Computed values

DFT (r2SCAN) run on SrCu2Ga (Pmmn) finished: real relative permittivity (n² − k²) at 633 nm = -10, imaginary part of the dielectric function at 633 nm = 12
DFT (r2SCAN) run on YRhSn (Pnma) finished: real relative permittivity (n² − k²) at 633 nm = 4.4, imaginary part of the dielectric function at 633 nm = 17
DFT (r2SCAN) run on La3Ir3Si (C2/m) finished: real relative permittivity (n² − k²) at 633 nm = 4.7, imaginary part of the dielectric function at 633 nm = 22
DFT (r2SCAN) run on Nb4N5 (I4/m) finished: real relative permittivity (n² − k²) at 633 nm = -6.8, imaginary part of the dielectric function at 633 nm = 25